DFT results

r²SCAN+U predicts that monoclinic magnesium titanium oxide Mg5Ti13O30 [Cm] has a shear modulus of 77.8 GPa, a Young's modulus of elasticity of 204 GPa, a Poisson ratio of 0.31, a D_calc of 3.69 g cm⁻³, an inverse volume compressibility of 174 GPa and a universal anisotropy index (5G_V/G_R + K_V/K_R − 6) of 0.28.